## Ca2CoRhN2 (Pmmm)
DFT-r2SCAN results
nearest-neighbour Co–N distance: 1.78 Å
nearest-neighbour Rh–N distance: 1.87 Å
nearest-neighbour Ca–N distance: 2.50 Å

## K4P21I (Cmcm)
DFT-HSE06 results
theoretical bandgap: 1.79 eV

## TlPdF6 (P-1)
DFT-r2SCAN results
T_N: 12 K
magnetic transition temperature from mean-field theory (MFT): 16 K
Weiss temperature θ_W: -12 K
magnon bandwidth: 9.4 meV
maximum magnon velocity v_max: 5.7 km/s
minimum magnon velocity v_min: 2.2 km/s

## C5H12ClN3O2 (P21)
r2SCAN+rVV10 results
average Bader volume per C atom: 6.7 Å3
average Bader volume per H atom: 4.1 Å3
average Bader volume per O atom: 17.3 Å3
average Bader volume per N atom: 14.6 Å3
average Bader volume per Cl atom: 31.8 Å3

## CsCuNiF5 (Imma)
r2SCAN+U shifted to the HSE06 gap results
photon energy at which the direct absorption coefficient reaches 1 μm⁻¹: 4.29 eV
theoretical absorption onset relative to the band gap: 0.24 eV
photon energy at which the direct absorption coefficient reaches 10 μm⁻¹: 4.81 eV
linear absorption coefficient (direct transitions, 589 nm): 0.00 per μm
theoretical maximum power conversion efficiency of a 0.5 μm thick solar cell from direct absorption: 0.0 %

## Ti3ZnAl2 (Cmmm)
DFT-r2SCAN results
d ln M/d ln V: 0.87
hydrostatic bulk modulus: 114 GPa

## Y2Au5Al8Si2 (Cmmm)
DFT-r2SCAN results
(ρλ)_max (worst transport axis): 31.5 ×10⁻¹⁶ Ω m²

## BaAu4Sn4 (C2/m)
DFT-r2SCAN results
electronic DOS at the Fermi energy: 0.44 per eV per atom